AlSc (Pm-3m, no. 221), vacancy-assisted Ta migration, replacing aluminum, with an aluminum-site vacancy as its partner by optB86b-vdW on r2SCAN geometries (remark: not checked against measurements; the whole cell distorts, so it may depend on the cell's size; an upper bound; activation energies built on it missed their lab check) => migration energy for three-dimensional diffusion 2.68 eV, E_saddle,max (solute hops) − E_min (solute–vacancy pair) 2.14 eV
orthorhombic (Pca2_1) Hf0.5Zr0.5O2(001) ferroelectric capacitor with W(110) electrodes at zero bias, 8 cation planes thick, ordered alloy, bcc W strained to fit the film, abrupt single-domain model, polarization counted from cubic fluorite, with W in place of all the outermost cations and 1 O added for each outermost cation at its top interface, polarized away from the top interface by LDA on r2SCAN+rVV10 geometries (remark: not checked against measurements; the film became distorted at an interface) => out-of-plane electric field E_film (negative if opposed to the polarization P) -2.6 MV/cm
short-circuited RuAl(001)/wz-Ga0.67Sc0.33N(0001)/RuAl(001) heterostructure with each electrode terminated by its Al plane, 8-cation-plane film, minority cations ordered in zigzag chains, CsCl-prototype RuAl strained to the film's in-plane lattice, idealized abrupt single-domain geometry, layer index increasing along P by r2SCAN+rVV10 (remark: not checked against measurements) => DOS(EF) of cation plane 7 0.020 per eV per cation, DOS(EF) of cation plane 8 0.092 per eV per cation
Ru(CH2CHCHCH2)(CO)3* → Ru(CH2CHCHCH)(CO)3* + H* on Ru(0001) precovered with 10.1 O/nm², supercell area of 1.59 nm² by harmonic transition-state theory on RPBE//rev-vdW-DF2 (remark: may be too fast, as any rise to the separated fragments isn't counted) => log10(reaction probability per collision from the gas) at 300 °C, site blocking by the layer ignored -29.4
β-Si3N4(0001) with 6.0 NH2 and 6.0 NH per nm², etch step (*N)2(*NH)Si(SH) + HCl(g) → (*N)2(*NH)SiCl + H2S(g) (HCl replacing SH), 1.50 nm² cell by r2SCAN+rVV10 (remark: not checked against measurements) => reaction energy ΔEr (free reactants → free products) -0.36 eV, reaction energy from separated reactants to adsorbed products -0.65 eV, desorption energy E_des of the volatile product 0.29 eV
CuAu-I ordered In0.5Ga0.5As, substitutional Zn on the Ga site complexed with a missing As atom (Zn_Ga–v_As), In and Ga in alternate (001) planes (the real alloy is mostly random), charge 0, atom: In with 3 As at 2.69 to 2.75 Å and 1 In at 3.03 Å, 2.1 Å from the defect by HSE06 ΔSCF on r2SCAN geometries (remark: such values missed their lab check, which had only other elements; one k-point can split like atoms by about 0.3 eV) => In 3d core-level binding energy shift from the defect-free crystal 0.00 eV
gaseous Al(NCO)2, name: bis(isocyanato)aluminium by binary-encounter-Bethe (BEB) theory on G0W0 levels//ωB97X-D3(BJ) (remark: not checked against measurements) => total cross section for ionization by electron impact at 70 eV 11.7 Å², total cross section for ionization by electron impact at 100 eV 11.8 Å², total cross section for ionization by electron impact at 200 eV 9.76 Å², total cross section for ionization by electron impact at 500 eV 5.94 Å², total cross section for ionization by electron impact at 1000 eV 3.66 Å²
amorphous HfO2 with a surface fluorine density of 6.7 nm⁻², surface Hf atom (bonded to 5 O and F, and to C of the adsorbate; 3.3 Å below the adsorbate-free surface's top heavy atom) beside intact adsorbed AlEt3, θ = 0.84 nm⁻² by PBEsol ΔSCF on r2SCAN+rVV10 geometries (remark: its lab check passed, but had no case like this; one small patch, and a learned potential made the glass; the surface is metastable, as it has a lower form; less sure for a transition metal in a compound) => Hf 4f7/2 BE shift from the substrate signal 0.63 eV
amorphous mixed oxide of indium, gallium and zinc in the atomic proportions 10:1:1, O atom (bonded to 2 In and 1 Ga; 2.85 Å from the defect) at an O vacancy with one H 3.3 Å away (charge -1; as H on metal; the missing O was bonded to 2 Ga and 1 Zn; the metals nearest to the vacant site are Ga at 1.6 Å, In at 2.0 Å, Ga at 2.2 Å, Zn at 3.3 Å and In at 3.7 Å) by LAK on r2SCAN geometries (remark: such values missed their lab check; a learned potential made the glass; it may ionize in a larger cell; metals trap two of the electrons, and in HSE06 such forms are almost never as stable as charge +1; includes a lasting rearrangement of the glass) => ¹⁷O quadrupolar coupling constant C_Q 5.33 MHz
RuAl(110) with 1.0 Cl per nm² on its terrace, etch step *Ru + *Cl → RuCl(g) (the Ru is an adatom, and takes Cl from the terrace), 1.00 nm² supercell by r2SCAN+rVV10 (remark: not checked against measurements; its electronic state is in doubt; r2SCAN+rVV10's magnetism here may be an artefact; the open-shell product is less sure) => overall activation energy with desorption included, taken as the largest climb from any state to a later one 5.40 eV
a-SiO2 terminated by OH at an areal density of 4.1 nm⁻², band of the O-C stretch of CH3 bonded to O (mixed with the Si-O stretch of O bonded to C and Si; 3 modes per cell) at the reacting site after the step O-H* + Si(nPr)(OMe)3 → O-Si(OMe)3* + C3H8, 1.5 nm² surface cell by r2SCAN+rVV10 (remark: one small patch, and a learned potential made the glass; the product may have lower forms) => average interatomic distance in the bonds that stretch 1.435 angstrom, longitudinal interatomic force constant (Cartesian IFC) of the bond 19.7 eV/Å², portion of the band attributable to the stated motion 58 %
hydroxylated α-Al2O3(0001) (15.3 bridging OH/nm²), ordered monolayer of the aminosilane C15H33NSi (O-H* + R-SiMe2(NMe2) → O-SiMe2R* + HNMe2, R = undec-10-enyl) by r2SCAN+rVV10 on rev-vdW-DF2 geometries (remark: this kind of calculation missed its lab check) => grafting density σ with minimum energy per molecule (σ = 2.04, 2.56 or 3.41) 2.04 molecules/nm²
Si(110), with one H on each top Si atom, etch step (*Si)Si(OH)3 + H2O(g) → *SiH + Si(OH)4(g) (H2O breaking the last Si-Si back bond; once the site has reacted with 2 H2O), 1.25 nm² cell by r2SCAN+rVV10 (remark: may include the relief of strain in an etched pit) => ΔZPE of reaction (isolated reactants to isolated products) -0.01 eV
wurtzite AlN (P63mc), Zn on Al's site next to a vacancy of N, charge -1, spin 1/2, about Cs symmetry, nucleus: Zn with 3 N at 2.03 to 2.09 Å, part of the defect, 2.86 Å from the atom with the most spin by PBEsol on HSE06 geometries => quadrupole coupling constant of ⁶⁷Zn 12.8 MHz, site spin magnetisation (Voronoi-cell integration) 0.083 electrons
H-terminated Ge(111) (one H per surface Ge atom), etch step (*Ge)2GeF2 → the surface without it + GeF2(g) (GeF2 leaving; once the site has reacted with 1 HF), cell area 1.25 nm² by RPBE//r2SCAN+rVV10 (remark: r2SCAN+rVV10 missed its lab check on desorption) => reaction energy to separated products 0.72 eV
dissociation of adsorbed TiO(CH3CH(CH3)O) into adsorbed TiO and adsorbed CH3CH(CH3)O on N/Ti-terminated TiN(100) by rev-vdW-DF2 (remark: this method puts whole depositions too far uphill) => energy change of the surface reaction, each species adsorbed on its own 1.43 eV
amorphous mixed oxide of indium, gallium and zinc in the atomic proportions 1:4:1, O atom (bonded to 1 In and 2 Ga; 2.78 Å from the defect) at an O vacancy (charge 0; the missing O was bonded to 1 In and 2 Ga; nearest metals Ga at 1.3 Å, In at 1.9 Å, Ga at 2.0 Å, Zn at 3.3 Å and Ga at 3.4 Å) by HSE06 on r2SCAN geometries (remark: such values missed their lab check; a learned potential made the glass; the sign means little, as η is near 1) => ¹⁷O quadrupolar coupling constant C_Q 3.75 MHz
ordered Hf0.5Zr0.5O2 (Pc, no. 7), substitutional Ti on the Hf site complexed with a H interstitial (Ti_Hf–H_i), polar orthorhombic phase, Hf and Zr in alternate (001) planes, charge -3, spin 1, about C1 symmetry, nucleus: Ti with 7 O at 2.18 to 2.42 Å, part of the defect and with the most spin by DFT-HSE06 (remark: transition-metal guests' couplings missed their lab check; the orbital term is left out, and may be large) => ⁴⁷Ti anisotropic hyperfine coupling b (A∥ = a + 2b) -2.00 MHz
clean (010)-oriented NiSi surface (Pnma convention, b shorter than a and c), C atom (in C3H10NSi; bonded to 3 H and Si; one of 3 alike) of reacted SiMe3(NHSiMe3) (split into C3H9Si (on Si) and C3H10NSi (on Si)), θ = 0.44 nm⁻² by RPBE ΔSCF on r2SCAN+rVV10 geometries (remark: not checked against measurements; the thin slab distorts; the surface is metastable, as it has a lower form; other products may be lower; a charge-transfer final state, so the main line may lie higher) => core-level C 1s binding-energy shift (relative to C bonded to 3 H and Si in gaseous SiMe3(NHSiMe3), after adding the adsorbate-free surface's work function) -0.63 eV
AlN (P63mc) with S on 2.78% of the N sites (1.3×10²¹ cm⁻³), periodic array of neutral dopants, at the undoped r2SCAN lattice, site symmetry m, no spin-orbit coupling by HSE06 on r2SCAN geometries (remark: not checked against measurements) => magnetic moment per dopant atom 1 μB, S magnetic moment 0.00 μB, moment carried by the atoms neighbouring sulfur 0.11 μB
4H-SiC, substitutional Cl on the C site complexed with substitutional vanadium on the Si site, 4H polytype, charge 0, spin 1, on the quasi-cubic site of C and the quasi-cubic site of Si, about Cs symmetry, nucleus: Si with 4 C at 1.84 to 1.90 Å, 3.16 Å from the atom with the most spin, mean of 4 alike by r2SCAN on HSE06 geometries => site spin magnetisation (Voronoi-cell integration) 0.007 electrons
TiRu (Pm-3m, no. 221), dissolved Sb, rich limits from the elemental reference phases or the onset of spontaneous vacancy formation, neglecting secondary compound phases by RPBE on r2SCAN geometries (remark: the same calculation in r2SCAN missed its lab check) => equilibrium Ea for Ti-vacancy-assisted diffusion from the ground-state site, Ru-rich 4.18 eV, equilibrium Ea for Ti-vacancy-assisted diffusion from the ground-state site, Ti-rich 6.10 eV
diffusion of the Si self-interstitial along the coincidence interface of C54 TiSi2(001) with Ti-terminated TiN(111), matched at 7:19 surface cells, rotated by 4.2°, TiN strained by -3.1% and -3.6%, with a the shortest axis and c the longest by RPBE (remark: the same calculation in r2SCAN missed its lab check; an idealized interface; the host has moments that may be an artifact; not relaxed in its magnetic state; the interface was relaxed in a higher electronic state) => E_segr vs the same defect in bulk TiSi2 (<0 = bound) -2.34 eV
(Si, Ti) co-doped monoclinic HfO2 (P21/c) with 6.25% Si and 6.25% Ti on the cation sites, relaxed lattice parameters and positions (zero stress), one Hf28Si2Ti2O64 SQS, no configurational averaging by HSE06 on r2SCAN+rVV10 geometries (remark: not checked against measurements; the polar phase is strongly distorted; a more distorted form of the stress-free monoclinic phase is lower) => E − E_Pca2_1 -43.6 meV per formula unit
SiH3CH3 adsorbate on Si-terminated NiSi2(111) bearing 9.5 Cl atoms nm⁻², supercell area of 1.15 nm² by optB88-vdW//rev-vdW-DF2 (remark: the same calculation in rev-vdW-DF2 missed its lab check on clean surfaces; the surface itself rearranges) => Ead (negative = bound) -0.33 eV, adsorption energy penalty vs. the clean surface (positive = weaker binding) 0.01 eV
amorphous Ga-Zn oxide (Ga:Zn = 1:1), Zn atom (neighbours O at 1.87, 1.96 and 1.96 Å; nearest metal Zn at 2.91 Å; 2.21 Å from the defect) at an O vacancy holding one H (charge 0; as H on metal; the missing O was bonded to 2 Ga and 2 Zn; nearest metals Ga at 1.7 Å, Ga at 1.9 Å, Zn at 2.2 Å, Zn at 2.4 Å and Zn at 3.5 Å) by HSE06 on r2SCAN geometries (remark: a learned potential made the glass; this form is never the stable one in HSE06) => local s spin magnetization inside the PAW sphere 0.014 electrons, l = 1 projected spin population in the atom's PAW augmentation sphere 0.025 electrons, d spin density integrated over the atom's PAW sphere 0.017 electrons
monoclinic ZrO2 (P21/c), Mg on Zr's site next to Ta on Zr's site, charge -2, spin 1/2, about C1 symmetry by r2SCAN on HSE06 geometries => net spin magnetization summed over all Mg sites 0.00 electrons, net spin magnetization summed over all O sites 0.24 electrons, net spin magnetization summed over all Ta sites 0.57 electrons, net spin magnetization summed over all Zr sites 0.18 electrons
Ru in place of one Ta atom 3.7 Å below the N-terminated ε-TaN(10-11) surface by rev-vdW-DF2 (remark: this method missed its lab check on pure metals) => Ru_Ta defect formation energy with chemical potentials from solid Ru and solid Ta 4.32 eV
rutile SnO2 (P42/mnm), Y on Sn's site, charge 0, spin 1/2, about Cs symmetry, nucleus: Sn with 6 O at 2.06 to 2.08 Å, 3.63 Å from the atom with the most spin by DFT-HSE06 => site spin magnetisation (Voronoi-cell integration) 0.000 electrons
MoOCl4(ads) → MoCl4(ads) + O(ads) on MoSi2(112) (tetragonal, Si termination, H precoverage 7.3 nm⁻²), supercell area of 1.24 nm² by rev-vdW-DF2 (remark: this method missed its lab check on clean surfaces' barriers; the barrier may be too high, as the path starts above the reactants' lowest state; the surface itself rearranges; the layer rearranges into a higher form than its reference, and a lower one may exist; the clean surface's value is doubtful) => transition-state energy relative to that on the clean surface, both referenced to the gas phase 1.51 eV
bcc-V(110)/fcc-Ir(111) heterostructure, stacking listed from the bottom, 15:14 coincidence supercell, up to 1.8% strain, close-packed rows aligned by DFT-r2SCAN (remark: an idealized interface) => areal Bader charge density of the bottom V 7.5 e/nm², net Bader charge per unit area of the upper Ir -7.5 e/nm²
clean Pd(111), reaction AlMe3 → AlMe2* + Me* (dissociative adsorption), 1.05 nm² supercell by r2SCAN+rVV10 (remark: r2SCAN+rVV10's magnetism here may be an artefact) => TS bond length of the Al–C bond that is cleaved 2.96 angstrom, νi(TS), lower bound 88 1/cm